Relaxed structures from a DFT study of F on O's site next to Y on Ge's site in GeO2 (P3121)

They can include metastable forms and reference structures, such as a clean host or a free molecule. Learned potentials proposed many of the starting structures, and made any amorphous part.

A periodic cell (FGe41O83Y, charge +1, net moment 1 μB), relaxed in r2SCAN:
126
Lattice="-2.4937 4.3191 -11.3492 12.4683 -4.3191 0 -9.9746 -8.6383 0" pbc="T T T"
Ge 1.326 -6.344 -11.334
Ge -3.685 -6.195 -11.275
Ge -1.13 -2.012 -11.34
O -9.179 -4.801 -10.925
O 0.669 -4.813 -10.853
O -6.757 -0.363 -10.859
O -1.731 -0.442 -10.88
O 3.24 -0.423 -10.864
O -4.299 -4.625 -10.837
O 8.12 -0.002 -10.625
O -3.583 1.491 -10.223
O 1.282 -7.445 -9.988
O 3.695 -3.001 -9.954
O -6.314 -2.948 -9.958
O 1.259 1.28 -9.982
O -1.294 -3.046 -9.944
O -3.982 -7.16 -9.843
Ge -2.742 0.049 -9.554
Ge -10.089 -4.382 -9.483
Ge 4.74 -4.3 -9.455
Ge 2.293 -0.031 -9.45
Ge -0.277 -4.368 -9.444
Ge -5.272 -4.244 -9.432
Ge 7.054 0.176 -9.31
O 3.719 -5.627 -8.954
O -3.812 -1.21 -8.992
O -1.204 2.98 -9.005
O -1.293 -5.671 -8.905
O -6.324 -5.523 -8.885
O 1.247 -1.317 -8.921
O 6.086 -1.219 -8.882
O -9.109 -3.963 -8.113
O 0.763 -3.951 -8.102
O 5.756 -3.89 -8.094
O -4.241 -3.818 -8.085
O 3.291 0.423 -8.093
O -1.829 0.454 -8.119
O -1.974 -8.166 -7.862
Ge -6.112 -6.653 -7.567
Ge 3.915 -6.706 -7.595
Ge 1.382 -2.413 -7.568
Ge -3.63 -2.264 -7.594
Ge 6.321 -2.331 -7.556
Ge -1.134 1.958 -7.584
Ge -1.169 -6.679 -7.478
O 0.493 -7.009 -7.058
O -6.905 -2.589 -7.081
O 7.991 -2.551 -7.086
O -1.982 -2.517 -7.073
O 0.5 1.667 -7.057
O -4.465 -6.861 -7.044
O 3.022 -2.68 -7.029
O 0.514 -10.325 -6.214
O -6.977 -6.082 -6.154
O 3.036 -6.117 -6.205
O 0.549 -1.749 -6.177
O -4.459 -1.611 -6.194
O -1.964 -5.936 -6.106
O 5.506 -1.782 -6.104
Ge -8.631 -6.304 -5.678
Ge 1.383 -6.336 -5.716
Ge 6.366 -6.226 -5.687
Ge -1.107 -1.952 -5.673
Ge 8.843 -1.932 -5.687
Ge -3.627 -6.222 -5.65
Ge 3.847 -2.008 -5.646
O 0.745 -4.777 -5.266
O 3.21 -9.078 -5.178
O -4.273 -4.681 -5.164
O 5.666 -4.703 -5.199
O 3.22 -0.449 -5.183
O -1.724 -9.037 -5.121
O -1.668 -0.405 -5.081
O -8.789 -7.362 -4.28
O -3.787 -7.318 -4.293
O 1.229 -7.337 -4.286
O 6.193 -7.278 -4.3
O -1.198 -3.026 -4.294
O 8.732 -3.011 -4.301
O 3.661 -3.039 -4.215
Ge -0.194 -4.378 -3.854
Ge 2.251 -8.65 -3.785
Ge -2.756 -8.624 -3.773
Ge 9.696 -4.357 -3.778
Ge -5.275 -4.292 -3.79
Ge 2.276 0.016 -3.802
Ge 4.777 -4.336 -3.744
O 1.239 -9.984 -3.265
O 8.67 -5.66 -3.284
O -6.307 -5.614 -3.304
O 6.204 -1.306 -3.251
O -1.241 -5.612 -3.24
O 3.727 -5.618 -3.209
O 1.297 -1.314 -3.158
O 0.987 -4.054 -2.568
O 5.889 -3.95 -2.454
O 3.251 -8.278 -2.403
O -6.708 -8.228 -2.427
O -1.775 -8.22 -2.385
O -4.291 -3.952 -2.391
O 10.675 -3.932 -2.322
Ge 1.895 -2.647 -2.21
Ge -6.116 -6.664 -1.923
Ge -1.132 -6.691 -1.867
Ge 3.876 -6.735 -1.869
Ge -3.607 -2.428 -1.894
Ge 6.449 -2.393 -1.903
Ge 1.251 -10.946 -1.829
O 3.461 -2.747 -1.515
O -1.947 -2.552 -1.463
O 0.513 -6.977 -1.371
O 5.522 -6.977 -1.375
O -4.486 -6.9 -1.378
O 8.099 -2.586 -1.381
O 2.809 -11.512 -1.19
O -7.055 -6.039 -0.587
F 1.146 -2.125 -0.633
Y -0.778 -1.054 -0.607
O 0.451 -10.214 -0.476
O 3.018 -6.101 -0.484
O -1.983 -5.998 -0.507
O 8.013 -6.05 -0.527
O -4.282 -10.39 -0.449
Ge 6.375 -6.289 -0.008
Ge -3.635 -6.229 -0.003
Ge 4.036 -2.001 0.001

A periodic cell (FGe41O83Y), relaxed in r2SCAN:
126
Lattice="-2.4937 4.3191 -11.3492 12.4683 -4.3191 0 -9.9746 -8.6383 0" pbc="T T T"
Ge -3.612 -6.217 -11.307
Ge -6.133 -1.968 -11.344
Ge -1.133 -1.899 -11.3
Y -3.436 2.462 -11.315
O -9.155 -4.778 -10.877
O -4.253 -4.654 -10.854
O -6.778 -0.428 -10.865
O 3.309 -0.404 -10.863
O 0.766 -4.759 -10.811
O -1.819 -0.384 -10.772
O 8.168 -0.076 -10.727
O 1.226 -7.438 -10.029
O -6.289 -3.015 -9.951
O 3.72 -3.002 -9.983
O 1.262 1.262 -10.024
O -3.899 -7.168 -9.863
O -1.231 -2.99 -9.938
O -3.85 1.198 -9.716
Ge -10.175 -4.389 -9.502
Ge -5.255 -4.331 -9.457
Ge 4.738 -4.317 -9.467
Ge 2.304 -0.035 -9.485
Ge -0.229 -4.322 -9.442
Ge 7.148 0.161 -9.381
Ge -2.822 -0.096 -9.329
O -1.257 2.902 -9.084
O -6.317 -5.629 -8.966
O 1.274 -1.345 -8.987
O -1.275 -5.613 -8.923
O 3.686 -5.615 -8.949
O -3.736 -1.514 -8.909
O 6.181 -1.236 -8.928
O -9.247 -3.943 -8.098
O 0.775 -3.927 -8.063
O 5.758 -3.904 -8.111
O 3.246 0.398 -8.08
O -4.285 -4.038 -8.024
O -1.707 0.296 -8.014
O -1.89 -8.151 -7.929
Ge -6.123 -6.683 -7.581
Ge 3.84 -6.703 -7.593
Ge 1.391 -2.372 -7.578
Ge 6.403 -2.361 -7.613
Ge -1.153 1.896 -7.62
Ge -1.164 -6.635 -7.505
Ge -3.633 -2.513 -7.491
O -6.976 -2.615 -7.099
O 0.516 1.771 -7.131
O -4.491 -6.937 -7.031
O 0.492 -6.908 -7.035
O -1.983 -2.716 -6.977
O 3.028 -2.616 -7.029
O 8.021 -2.619 -7.028
O 0.526 -10.318 -6.262
O 0.514 -1.654 -6.25
O 3.015 -6.071 -6.188
O -6.982 -6.005 -6.212
O -4.492 -1.788 -6.152
O 5.572 -1.765 -6.184
O -1.999 -5.927 -6.139
Ge 1.367 -6.271 -5.665
Ge 6.308 -6.296 -5.69
Ge -8.639 -6.227 -5.73
Ge -3.648 -6.242 -5.666
Ge -1.108 -1.937 -5.68
Ge 3.922 -1.933 -5.694
Ge 8.872 -1.929 -5.673
O 3.221 -9.022 -5.156
O -4.32 -4.714 -5.174
O 0.781 -4.71 -5.153
O 5.703 -4.736 -5.2
O -1.747 -0.404 -5.155
O 3.397 -0.329 -5.24
O -1.688 -9.012 -5.146
O -8.764 -7.346 -4.382
O 6.077 -7.365 -4.325
O -3.748 -7.308 -4.282
O 1.207 -7.317 -4.273
O -1.18 -2.958 -4.266
O 3.75 -2.967 -4.269
O 8.748 -2.978 -4.279
Ge 2.346 0.074 -3.912
Ge -2.702 -8.609 -3.783
Ge 2.236 -8.628 -3.763
Ge -5.343 -4.338 -3.807
Ge -0.206 -4.299 -3.769
Ge 4.792 -4.299 -3.778
Ge 9.715 -4.339 -3.771
O 1.424 -1.368 -3.509
O 1.223 -9.956 -3.27
O -6.326 -5.691 -3.304
O 8.642 -5.628 -3.314
O 6.254 -1.289 -3.268
O -1.236 -5.575 -3.217
O 3.705 -5.546 -3.23
O 5.865 -3.918 -2.453
O -6.752 -8.251 -2.434
O -1.715 -8.205 -2.399
O 3.224 -8.193 -2.389
O -4.384 -3.94 -2.419
O 0.892 -3.899 -2.431
O 10.719 -3.932 -2.383
Ge 1.833 -2.468 -2.254
Ge -3.609 -2.437 -1.971
Ge 1.321 -11.003 -1.867
Ge -6.119 -6.709 -1.896
Ge -1.115 -6.666 -1.853
Ge 3.842 -6.646 -1.871
Ge 6.464 -2.374 -1.914
O -1.984 -2.699 -1.556
O 3.351 -2.697 -1.488
O 2.978 -11.269 -1.377
O -4.476 -6.96 -1.382
O 5.489 -6.914 -1.384
O 8.103 -2.594 -1.382
O 0.531 -6.889 -1.339
F 1.057 -1.612 -0.862
O 8.04 -6.08 -0.559
O -4.309 -10.354 -0.491
O 0.52 -10.265 -0.499
O -6.973 -6.07 -0.515
O -1.992 -6.027 -0.489
O 3.001 -5.967 -0.495
Ge 3.847 -10.621 -0.006
Ge 6.403 -6.281 -0.032
Ge 4.021 -1.976 -0.01

A periodic cell (FGe41O83Y, charge -2), relaxed in r2SCAN:
126
Lattice="-2.4937 4.3191 -11.3492 12.4683 -4.3191 0 -9.9746 -8.6383 0" pbc="T T T"
Ge 1.49 -6.25 -11.318
Ge 3.843 -2.003 -11.325
Ge -3.638 2.278 -11.281
O -9.272 -4.683 -10.918
O 0.64 -4.65 -10.932
O -4.209 -4.742 -10.815
O 8.152 -0.517 -10.793
O -6.739 -0.424 -10.786
O -1.771 -0.361 -10.847
O 3.292 -0.438 -10.801
O -3.832 -7.402 -10.015
O 3.654 -3.085 -9.964
O -6.265 -3.04 -9.989
O 1.247 1.325 -10.009
O -1.275 -2.897 -9.94
O -3.853 1.177 -9.943
Ge -5.237 -4.338 -9.461
Ge -0.283 -4.284 -9.517
Ge 2.259 0.034 -9.469
F -0.182 -7.476 -9.375
Ge 4.692 -4.383 -9.423
Y -10.626 -4.087 -9.394
Ge -2.762 -0.083 -9.428
Ge 7.16 -0.057 -9.428
O -6.267 -5.649 -8.97
O -3.782 -1.433 -8.993
O 6.122 -1.383 -8.955
O 1.214 -1.267 -8.956
O 3.713 -5.72 -8.896
O -1.572 2.725 -8.884
O -1.45 -5.381 -8.821
O 0.776 -3.903 -8.149
O 3.24 0.416 -8.066
O -4.305 -3.947 -8.031
O 5.659 -3.943 -8.028
O -1.821 0.155 -7.969
O -2.056 -8.214 -7.935
Ge -1.066 -6.749 -7.772
O -9.201 -3.932 -7.845
Ge -6.141 -6.664 -7.553
Ge -3.609 -2.422 -7.562
Ge 1.348 -2.363 -7.602
Ge 6.296 -2.396 -7.544
Ge -1.236 1.761 -7.529
Ge 3.906 -6.736 -7.445
O 0.598 -6.896 -7.135
O 2.995 -2.573 -7.059
O 0.448 1.622 -7.057
O -4.498 -6.881 -7.04
O -1.976 -2.69 -7.024
O 7.944 -2.635 -7.03
O -6.873 -2.516 -7.02
O -1.837 -6.144 -6.248
O -7.049 -5.987 -6.229
O -4.386 -1.66 -6.186
O 0.503 -1.723 -6.205
O 5.474 -1.699 -6.165
O 3.045 -5.94 -6.122
O 10.474 -1.923 -6.07
Ge -3.486 -6.267 -5.751
Ge -8.694 -6.266 -5.721
Ge 1.374 -6.238 -5.707
Ge -1.138 -1.965 -5.673
Ge 3.818 -1.922 -5.664
Ge 6.443 -6.206 -5.642
Ge 8.803 -2.042 -5.623
O -4.039 -4.683 -5.217
O 0.745 -4.698 -5.174
O -1.703 -9.108 -5.112
O 3.164 -9.061 -5.143
O 5.807 -4.674 -5.114
O -1.745 -0.429 -5.124
O 3.201 -0.387 -5.137
O -8.814 -7.326 -4.33
O -3.697 -7.307 -4.349
O 1.168 -7.304 -4.332
O 8.605 -3.128 -4.267
O -6.137 -3 -4.303
O -1.259 -2.998 -4.267
O 3.694 -3.01 -4.301
Ge -5.105 -4.341 -3.875
Ge -2.727 -8.629 -3.786
Ge 2.167 -8.626 -3.78
Ge -0.226 -4.309 -3.776
Ge 4.747 -4.294 -3.775
Ge 2.211 0.055 -3.755
Ge 9.735 -4.346 -3.735
O -6.091 -5.713 -3.504
O -1.269 -5.607 -3.263
O 3.734 -5.619 -3.294
O 6.193 -1.281 -3.269
O 1.091 -9.875 -3.225
O 8.731 -5.677 -3.221
O 1.204 -1.269 -3.221
O -1.759 -8.217 -2.386
O 3.19 -8.186 -2.436
O -6.75 -8.143 -2.414
O -4.206 -3.979 -2.412
O 0.766 -3.896 -2.398
O 5.727 -3.889 -2.389
O 10.726 -3.884 -2.383
Ge -6.13 -6.565 -1.967
Ge 1.408 -10.969 -1.877
Ge -1.138 -6.671 -1.883
Ge 3.845 -6.675 -1.901
Ge -3.608 -2.441 -1.857
Ge 1.377 -2.349 -1.852
Ge 6.357 -2.345 -1.887
O 3.068 -11.099 -1.495
O -4.504 -6.912 -1.389
O 0.513 -6.897 -1.375
O 5.497 -6.883 -1.399
O 3.028 -2.608 -1.381
O 8.018 -2.577 -1.416
O -1.962 -2.678 -1.346
O -6.998 -5.601 -0.838
O -4.435 -10.354 -0.493
O 0.533 -10.397 -0.464
O 7.995 -6.126 -0.48
O -2.002 -6.019 -0.514
O 3.005 -5.955 -0.547
O 0.489 -1.729 -0.467
Ge -1.121 -10.616 0.001
Ge -3.654 -6.28 -0.008
Ge 1.371 -6.219 -0.006
Ge 3.855 -1.854 -0.004
